First-principles data

formula & symmetry & system & experiment & theory & magnetic moment [μB/atom] \\
\hline
PbCrF5 & P2_1/c, monoclinic & - & - & r²SCAN & 0.00 \\
T-phase bismuth ferrite & - & - & BiFeO3 (perovskite): saturation moment per atom = 0.01 μB (in a saturating field, 5 K, weak ferromagnetism of canted antiferromagnet, epitaxial film, SQUID magnetometry) & AM05 & 0.00 \\
LiV4Cd3O12 & R-3 & - & - & r²SCAN & 0.15 \\
vanadium disulfide & - & freestanding sheet, uniaxially strained in-plane by +3%, normal to a shortest lattice vector & - & LDA & 0.22 \\